Simulation summary

At the r²SCAN+rVV10 level, the band of the Si-O stretch of O bonded to Si and Zr (one mode per cell) at the reacting site after the step O-SiMe3* + ZrCp(NMe2)3 → O-Zr(C5H5)(NMe2)2* + SiMe3(NMe2) (earlier: SiMe3(NMe2) binds at O-H and loses NMe2 as HNMe2) on low-cristobalite SiO2(101) (single-silanol coverage: 4.9 nm⁻²) (1.6 nm² per periodic cell) (remark: the product may have lower forms) shows an average length of the stretching bonds of 1.597 Å, a Cartesian spring constant between the bonded atoms along the internuclear axis of 27.8 eV/Å² and a participation of the named motion in the band of 67 %.